First-principles data

DFT-r2SCAN gives LaRa2SbO6 (space group Fm-3m) a bulk modulus of 128 GPa.

r2SCAN+rVV10 predicts that ScTlCs2F6 (space group Fm-3m) has a density of 5.20 g/cm³, an energy above competing phases of 1 meV/atom and a cohesive energy of 4.72 eV/atom.

r2SCAN+D4 predicts that Hg4(OH)Cl3 (space group Pm) has a calculated band gap of 2.64 eV.

r2SCAN+rVV10 predicts that GaIn2TlSe4 (space group I222) has a density of 6.39 g/cm³, an energy above competing phases of 49 meV/atom and a cohesive energy of 3.30 eV/atom.

r2SCAN+rVV10 gives Sr4Bi2O (space group I4mm) a formation energy of -1.74 eV/atom.

a learned potential, harmonic, on a structure that the potential relaxed and DFT didn't gives BiK3O4 (space group Pmn21) a lowest optical phonon at Γ (negative if imaginary) by a learned potential of 42 cm⁻¹, a highest phonon at Γ without the LO shift by a learned potential of 645 cm⁻¹, a lowest phonon among the waves that double the cell (negative if imaginary) by a learned potential of 19 cm⁻¹, a most imaginary phonon (negative, or 0 if there is none) by a learned potential of 0 cm⁻¹, a top of the phonon spectrum by a learned potential of 658 cm⁻¹ and a mean phonon frequency by a learned potential of 239 cm⁻¹.

DFT-r2SCAN predicts that Al2Au2Sr (space group I4/mmm) has a formation energy of -0.70 eV/atom.

r2SCAN+rVV10 predicts that ZrI2 (space group P63/mmc) has a net magnetic moment of 0.00 μB/atom.

DFT-HSE06 predicts that Ba2TiO6Te (space group R3m) has a calculated band gap of 3.75 eV.

DFT-PBEsol gives HgEr4Pb4Te11 (space group C2/m) a density of 8.05 g/cm³.

r2SCAN with independent particles and r2SCAN's gap predicts that chalcopyrite SnZnAs2 (space group I-42d) has an electronic permittivity by independent particles of 14.34 and a spread of the onset of absorption between polarisations of 0.01 eV. Measurements on it find an electronic permittivity of 13 (in the basal plane).

DFT-r2SCAN predicts that TiNb2Au2 (space group I4mm) has a density of 11.96 g/cm³, an energy above competing phases of 29 meV/atom, a cohesive energy of 5.15 eV/atom and a states at Fermi level of 0.55 per eV per atom.

PET-MAD, quasi-harmonic to first order (on a structure that the potential relaxed and DFT didn't) gives RuThPN (space group P4/nmm) a mean linear thermal expansion at 300 K by a learned potential of 7.8 10⁻⁶/K, a mean linear thermal expansion from 300 to 1000 K by a learned potential of 8.4 10⁻⁶/K, a mean Grüneisen parameter at 300 K by a learned potential of 1.16, a thermal expansion along a at 300 K by a learned potential of 8.1 10⁻⁶/K, a thermal expansion along b at 300 K by a learned potential of 8.1 10⁻⁶/K and a thermal expansion along c at 300 K by a learned potential of 7.2 10⁻⁶/K.

r2SCAN+rVV10 predicts that LuGe3 (space group Cmcm) has a width of the hyperbolic range of photon energy of 0.00 eV, a chroma C* of 5, a lightness L* of 85, a redness a* of -1, a yellowness b* of 5 and a least plasma energy over polarisations of 3.29 eV.

r2SCAN+rVV10 predicts that Zr2PdSe2S4 (space group R-3m) has a formation energy of -1.29 eV/atom.

DFT-PBEsol gives Cu2Li (space group R-3m) a phonon-limited resistivity at 300 K of 4.7 μΩ cm.

DFT-r2SCAN predicts that Al4La (space group I4/mmm) has a net magnetic moment of 0.00 μB/atom.

a symmetry test for polarity (on r2SCAN's structure) gives GeF2 (space group Pnma) an ideal switching field of 0.0 MV/cm.

DFT-r2SCAN gives AuSrGe (space group P-6m2) a formation energy of -0.75 eV/atom.

r2SCAN+rVV10 predicts that La3Sn (space group Pm-3m) has a largest atomic moment of 0.14 μB and a lead of parallel spins over the best other order of 3 meV per magnetic atom.

r2SCAN+rVV10 gives Na2SrPb (space group P63/mmc) a volume of 35.1 Å³/atom.

DFT-r2SCAN gives V2H (space group Pn-3m) a formation energy of 0.06 eV/atom.

DFT-r2SCAN predicts that HgLi2OF2 (space group Cmc21) has a formation energy of -2.13 eV/atom.

DFT-PBEsol predicts that Ag2MgSb (space group Cmcm) has a formation energy of -0.17 eV/atom.

DFT (LDA) gives SnHgLi2 (space group I4/mmm) a formation energy of -0.43 eV/atom.

r2SCAN+rVV10 predicts that Ba2RbSbO (space group P4/mmm) has a calculated least direct gap of 0.45 eV.

a learned potential, harmonic, on a structure that the potential relaxed and DFT didn't gives Cu3Y4CaLi2 (space group P4/mmm) (element: Ca) a lowest optical phonon at Γ (negative if imaginary) by a learned potential of 40 cm⁻¹, a highest phonon at Γ without the LO shift by a learned potential of 315 cm⁻¹, a lowest phonon among the waves that double the cell (negative if imaginary) by a learned potential of 17 cm⁻¹, a most imaginary phonon (negative, or 0 if there is none) by a learned potential of 0 cm⁻¹, a top of the phonon spectrum by a learned potential of 320 cm⁻¹ and a mean phonon frequency by a learned potential of 141 cm⁻¹.

DFT-PBEsol predicts that CrB-type AlHf has a phonon-limited resistivity at 300 K of 28.2 μΩ cm.

r2SCAN+rVV10 predicts that YNaSe2 (space group R-3m) (remark: without LO-TO splitting) has a highest zone-center phonon frequency of 224 cm-1.

DFT-HSE06 gives Na3BN2 (space group I4/mmm) a calculated band gap of 2.18 eV.

DFT-r2SCAN gives Zr3P (space group Pnma) a density of 6.35 g/cm³, an energy above competing phases of 19 meV/atom, a cohesive energy of 6.04 eV/atom and a states at Fermi level of 0.81 per eV per atom.

DFT-r2SCAN predicts that LuRh3H4 (space group Pm-3m) has a net magnetic moment of 0.00 μB/atom.